DFT results

CdZnSe₂ (R3m), Au atom occupying a Cd lattice site, on 1 of 7 sublattice sites
functional: LDA
remark: doubtful: it includes the strain energy of another functional's geometry
substitution energy: 2.26 eV